At the MACE-MPA-0 (machine-learned potential) level, Ag5Ni in Cmmm (-0.75% equibiaxial strain in (001)) shows a volume per atom of 16.8 Å3/atom.
According to r²SCAN+rVV10, SnIn2ZnO6 in R3 (uniaxially strained by +1.2% along [0001]) has a volume per atom of 12.0 Å3/atom.
According to HSE03, Al2Lu6O in Fm-3m has a volume per atom of 22.7 Å3/atom.
At the SOGGA level, Ag2Cu in Fmmm (remark: doubtful: the cells may differ in a second way, such as a distortion that only some of them made, so their differences needn't come from the stated change) shows a volume per atom of 14.7 Å3/atom.